Task: estimate the DFT (r2SCAN) result for K2Ga2O2TeS in Pmm2 (2 + 2 superlattice).
Answer: mean distance from S to its 2 nearest neighbours 2.320 Å

Task: estimate the hybrid DFT (HSE06) result for CuBSeS in I212121 (1 + 1 superlattice).
Answer: mean distance from S to its 2 nearest neighbours 1.937 Å